- hafnium monosulfide (HfS) (space group I4_1md, no. 109), (110) facet, 3.6 Å thick: PBEsol specific surface energy 1.80 J/m2
- CuCsF3 (100) surface (space group I4/mcm, no. 140), 6.5 Å thick: rev-vdW-DF2 (remark: doubtful: it includes the strain energy of another functional's geometry) specific surface energy 0.36 J/m2
- SnAu9 (100) surface (space group C2/m, no. 12), 14.0 Å thick: HSE06 (remark: doubtful: it includes the strain energy of another functional's geometry) specific surface energy 0.95 J/m2
- PbTe (space group P63/mmc), (11-20) surface, 13.5 Å film: PBEsol specific surface energy 0.34 J/m2